Computed values

Within DFT-r2SCAN, Co2BeSi2 [P-3m1] is found to have an enthalpy of formation of -0.39 eV atom⁻¹.
Within DFT-r2SCAN, triclinic Be4Cl3F5 [#1] is found to have an enthalpy of formation of -2.79 eV atom⁻¹.
orthorhombic Fe2OF3 [#38] was studied in r²SCAN+U, where its enthalpy of formation equals -2.30 eV atom⁻¹.
tetragonal LaFeO4 [#141] was studied in DFT-PBE, where its enthalpy of formation equals -2.12 eV atom⁻¹.
tetragonal KLiUF8 [#82] was studied in r²SCAN+U, where its enthalpy of formation equals -3.33 eV atom⁻¹.
monoclinic tetrachlorostannane [#14] was studied in r²SCAN+rVV10, where its enthalpy of formation equals -1.18 eV atom⁻¹.
rhombohedral LiTaOS [#166] was studied in DFT-r2SCAN, where its enthalpy of formation equals -1.87 eV atom⁻¹.
Ca5Mn4O10 [C2/m] was studied in r²SCAN+U, where its enthalpy of formation equals -2.58 eV atom⁻¹.